Computed values

Compound  System  Method  Remark  Minimum segregation energy over all sites, relative to a substitutional site in bulk Mo (negative if bound) [eV]
W at the Σ7 (321)[$\bar{1}$11] symmetric tilt grain boundary in bcc Mo  one solute atom per 0.93 nm²  RPBE  the same calculation in r2SCAN missed its lab check  0.02